Calculated properties

substitutional nitrogen impurity (N_O) in amorphous InGaZnO4 prepared by melt quenching at 270 K/ps, O site, d(O–Zn) = 1.89, 1.95, 2.10 Å and d(O–In) = 2.17 Å in the defect-free cell | DD-PBE0 (remark: a learned potential made the glass; not checked against measurements, and a related check on crystals missed; one site in one model) | E_c − ε(+1/-1): 1.41 eV | ε(+1/-1) − E_v: 1.98 eV